Task: estimate the HSEsol result for HgCd$_2$S$_2$Se(11-20) surface [P3m1, trigonal] (8.4-Å-thick slab).
Answer: EA 4.28 eV

Task: estimate the RPBE result for YScN$_2$(010) surface [C2/m, monoclinic] (8.3-Å-thick slab).
Answer: EA 1.98 eV

Q: What does WC give for a two-dimensional structure of AlBN$_2$?
A: The EA is 1.94 eV.

Task: estimate the PBEsol result for Ca$_2$CuO$_3$(010) surface [Immm, orthorhombic] (7.6-Å-thick slab).
Answer: EA 3.49 eV

Q: What does PBE give for MnVSi$_2$(100) surface [P2$_1$, monoclinic] (4.6-Å-thick slab)?
A: The EA is 4.37 eV.

Task: estimate the r2SCAN result for wurtzite InP(10-10) surface (3.6-Å-thick slab).
Answer: EA 3.40 eV
Measurements on InP (zinc blende, F-43m) find an electron affinity of 4.38 eV (300 K).

Task: estimate the PBEsol result for Na$_2$Be$_2$O$_3$(001) surface [P2$_1$/c, monoclinic] (7.4-Å-thick slab).
Answer: EA 1.66 eV

Q: What does rev-vdW-DF2 give for CdGeO$_3$(11-20) surface [R-3c, rhombohedral] (5.3-Å-thick slab)?
A: The EA is 5.21 eV.

Q: What does optB88-vdW give for a two-dimensional structure of Pb$_3$SO$_6$ [P2$_1$/m, monoclinic] (1-layer-thick film)?
A: The EA is 3.33 eV.

Task: estimate the PBE result for the (11-20) surface of In3Al2P5 [R3m] (8.2 Å film).
Answer: EA 3.99 eV

Task: estimate the PBE result for Sc$_2$AlN$_3$(001) surface [Immm, orthorhombic] (9.2-Å-thick slab).
Answer: EA 2.34 eV

Q: What does PBE+D3(BJ) give for a two-dimensional structure of BiSbSe$_2$Te [R3m, rhombohedral] (3L)?
A: The EA is 4.77 eV.

Task: estimate the PBE result for GeSiO$_4$(110) surface [I4$_1$md, tetragonal] (4.4-Å-thick slab).
Answer: EA 5.60 eV

Task: estimate the r2SCAN result for CdO(001) surface [Fm-3m, cubic] (4.7-Å-thick slab).
Answer: EA 4.57 eV

Q: What does PBEsol give for CuPt-ordered In$_2$AsSb(11-20) surface (6.7-Å-thick slab)?
A: The EA is 4.55 eV.

Q: What does vdW-DF-cx give for tetragonal rutile SnO$_2$(001) surface (8.0-Å-thick slab)?
A: The EA is 5.96 eV.
When SnO2 (P42/mnm) is measured, the electron affinity is 4.5 eV.

Task: estimate the LDA result for a two-dimensional structure of MoSSe [P3m1, trigonal] (1-layer-thick film) (remark: doubtful).
Answer: EA 3.99 eV

Q: What does PBE give for BaBiO$_2$Br(100) surface [I4mm, tetragonal] (4.1-Å-thick slab)?
A: The EA is 2.72 eV.

Task: estimate the LDA result for TiSnS$_4$(110) surface [Imma, orthorhombic] (12.5-Å-thick slab).
Answer: EA 5.81 eV

Task: estimate the r2SCAN result for orthorhombic ZnSb(001) surface [Pbca, orthorhombic] (12.1-Å-thick slab).
Answer: EA 4.20 eV

Q: What does revPBE give for GaAl$_2$P$_3$(11-20) surface [P3m1, trigonal] (7.7-Å-thick slab)?
A: The EA is 4.11 eV.

Task: estimate the LDA result for a two-dimensional structure of Hf$_4$TiSe$_{10}$ [C2/m, monoclinic] (1-layer-thick film).
Answer: EA 5.55 eV

Q: What does PBE+D3 give for rock salt AgCl(001) surface [Fm-3m, cubic] (16.9-Å-thick slab)?
A: The EA is 4.53 eV.
Measurements on AgCl (Fm-3m) find an electron affinity of 3 eV.

Q: What does LDA give for Al$_2$AsN(010) surface [Cm, monoclinic] (5.4-Å-thick slab)?
A: The EA is 3.76 eV.